Computed values

Q: What does optB86b-vdW give for RhCaSi in P4/nmm, No. 129?
A: The DOS within ~0.4 eV of EF is 0.535 states/eV per atom.

Task: estimate the LDA result for a (110) film of MgTi2Mo (about 9 Å thick (on the ordered crystal's own axes)).
Answer: DOS within ~0.2 eV of EF 1.231 states/eV per atom

Q: What does r2SCAN give for a (11-20)-oriented surface of Zr2B in R3m, No. 160 (9.5 Å thick film) (remark: doubtful: the cells may differ in a second way, such as a distortion that only some of them made, so their differences needn't come from the stated change)?
A: The specific surface energy is 2.12 J/m^2.

Task: estimate the r2SCAN result for Al12Ni3CuNb8 in R-3m, No. 166.
Answer: crystallographic density Dx 6.083 g/cc, nearest-neighbor distance averaged over all atoms 2.588 Å, lattice constant a 10.22 Å, lattice parameter c 11.83 Å, average distance d_avg from Cu to the 6 nearest atoms 2.494 Å and average distance d_avg from Ni to the 6 nearest atoms 2.451 Å